Simulation summary

Ag2Pt (space group Cmcm, #63) by r²SCAN+rVV10 => net magnetic moment μ 0.00 Bohr magnetons per atom